First-principles data

Compound; Symmetry; System; Functional; Remark; Result
Mo interstitial in a-TeO2; -; charge 0, mean over cells' lowest sites; r2SCAN+rVV10 on r2SCAN geometries; "not checked against measurements; a learned potential made the glass"; "E_sol (ref. bulk Mo) -2.03 eV; solution energy relative to a free molybdenum atom -8.01 eV"
cubic RuTi; Pm-3m; zirconium dopant on a ruthenium site; optB86b-vdW on r2SCAN geometries; "not checked against measurements; may not be converged with the cell's size"; Zr impurity formation energy, referenced to bulk Zr and bulk Ru 2.55 eV
non-crystalline As2Se3; -; one HF molecule, at one cell's lowest site, centred 2.96 Å from the nearest atom of the undisturbed glass, closest contact H to Se 2.20 Å; rev-vdW-DF2 on r2SCAN+rVV10 geometries; "not checked against measurements; a learned potential made the glass"; incorporation energy E_inc (free-gas reference, negative means bound) -0.52 eV
hexagonal zirconium diboride; P6/mmm; interstitial platinum atom; optB86b-vdW on r2SCAN geometries; "not checked against measurements; may not be converged with the cell's size; it pushes an atom of B off its site"; dissolution energy of Pt, referenced to bulk Pt 7.23 eV
Ni3Si; Pm-3m; S trapped at a vacancy of Si, S next to 12 Ni, including the vacancy's formation, S taken from H2S with release of H2, removed Si referred to the pure element; RPBE on rescaled r2SCAN geometries; not checked against measurements; "solution energy E_sol excluding zero-point energy 2.80 eV; solution energy E_sol with r²SCAN ZPE 2.69 eV"
orthorhombic molybdenum mononitride; Pnma; interstitial zinc atom; PBEsol on r2SCAN geometries; "not checked against measurements; the perfect host can distort, which makes this less sure"; dissolution energy of Zn, referenced to bulk Zn 7.19 eV
cubic ruthenium aluminide; Pm-3m; beryllium dopant on an aluminum site, rich limits set by the pure elements or spontaneous vacancies, ignoring other compounds; PBEsol on r2SCAN geometries; not checked against measurements; "solution energy of Be under Ru-rich conditions, relative to bulk Be 0.12 eV; solution energy of Be under Al-rich conditions, relative to bulk Be 1.37 eV"
hexagonal titanium silicon carbide; P63/mmc; interstitial iron atom; optB86b-vdW on r2SCAN geometries; not checked against measurements; dissolution energy of Fe, referenced to bulk Fe 0.96 eV
Ru interstitial in a-ZrSiO4; -; charge 0, mean over cells' lowest sites; r2SCAN; "not checked against measurements; a learned potential made the glass"; "E_sol (ref. bulk Ru) 3.20 eV; solution energy relative to a free ruthenium atom -3.07 eV"
tetragonal Ti2CN; I41/amd; antimony dopant on a carbon site, an ordered alloy; PBEsol on r2SCAN geometries; not checked against measurements; defect formation energy of dissolved Sb, carbon chemical potential from diamond, Sb from its bulk 8.08 eV
cubic platinum dialuminide; Fm-3m; rhodium dopant on a platinum site; r2SCAN; not checked against measurements; Rh impurity formation energy, referenced to bulk Rh and bulk Pt 0.81 eV
ScAl; Pm-3m; Sb on Al's site; RPBE on r2SCAN geometries; not checked against measurements; Sb impurity formation energy, referenced to bulk Sb and bulk Al 0.31 eV
Ti interstitial in a-HfSiO4; -; charge +2, Fermi level at mid-gap, mean over cells' lowest sites; DD-PBE0 on r2SCAN geometries; "not checked against measurements; a learned potential made the glass; this method may prefer other sites"; solution energy relative to a free titanium atom -6.56 eV
cubic OsAl; Pm-3m; copper dopant on an osmium site, rich limits set by the pure elements or spontaneous vacancies, ignoring other compounds; optB86b-vdW on r2SCAN geometries; not checked against measurements; "solution energy of Cu under Os-rich conditions, relative to bulk Cu 0.10 eV; solution energy of Cu under Al-rich conditions, relative to bulk Cu -0.63 eV"
NbC; Fm-3m; La on Nb's site; RPBE on r2SCAN geometries; "not checked against measurements; the ideal crystal is unstable in this method; may not be converged with the cell's size"; La impurity formation energy, referenced to bulk La and bulk Nb 3.88 eV
interstitial Sb in amorphous SiBCN containing 8% H; -; charge -1, Fermi level at mid-gap, mean over cells' lowest sites; PBEsol on r2SCAN geometries; "not checked against measurements; the glass is a bond-switching model; the guest binds to a flaw of the glass in some cells; the glass settled further in some cells; charge or spin leaves the guest in some cells; an electronic state is unsure"; "E_sol (ref. bulk Sb) 1.92 eV; solution energy relative to a free antimony atom -1.18 eV"
hexagonal niobium disilicide; P6222; carbon trapped by the silicon vacancy, C next to 3 Si, including the vacancy's formation, C taken from CH4 with release of H2, removed Si referred to the pure element; r2SCAN+rVV10 on rescaled r2SCAN geometries; not checked against measurements; "solution energy E_sol excluding zero-point energy 4.68 eV; solution energy E_sol with r²SCAN ZPE 4.11 eV"
NiSi2; Fm-3m; Ir on Si's site; r2SCAN; "not checked against measurements; may not be converged with the cell's size"; Ir impurity formation energy, referenced to bulk Ir and bulk Si -0.99 eV
hexagonal hafnium; P63/mmc; substitutional yttrium atom; RPBE on r2SCAN geometries; not checked against measurements; dissolution energy of Y, referenced to bulk Y 0.43 eV
hexagonal niobium diboride; P6/mmm; bismuth dopant on a niobium site; PBEsol on r2SCAN geometries; not checked against measurements; Bi impurity formation energy, referenced to bulk Bi and bulk Nb 8.46 eV
tetragonal titanium aluminide; P4/mmm; bromine trapped by the titanium vacancy, Br next to 4 Ti and 8 Al, including the vacancy's formation, Br taken from Br2 gas, removed Ti referred to the pure element; RPBE on rescaled r2SCAN geometries; "not checked against measurements; run without spin, though r2SCAN would give the crystal moments"; "solution energy E_sol excluding zero-point energy 2.38 eV; solution energy E_sol with r²SCAN ZPE 2.39 eV"
orthorhombic rhodium silicide; Pnma; interstitial sulfur atom, most stable site, S next to 1 Si and 3 Rh, host Si displaced off the lattice sites, S taken from H2S with release of H2; PBEsol on rescaled r2SCAN geometries; not checked against measurements; "solution energy E_sol excluding zero-point energy 3.88 eV; solution energy E_sol with r²SCAN ZPE 3.82 eV"
TaB2; P6/mmm; O trapped at a vacancy of B, O next to 1 B, including the vacancy's formation, O taken from H2O with release of H2, removed B referred to the pure element; r2SCAN+rVV10 on rescaled r2SCAN geometries; "not checked against measurements; the real crystal is probably full of vacancies, unlike this ideal one"; "solution energy E_sol excluding zero-point energy 2.77 eV; solution energy E_sol with r²SCAN ZPE 2.57 eV"
tetragonal Ta4N3; I4/mmm; copper dopant on a tantalum site, vacancy-ordered rock-salt structure, the lowest of the inequivalent sites; RPBE on r2SCAN geometries; not checked against measurements; Cu impurity formation energy, referenced to bulk Cu and bulk Ta 1.51 eV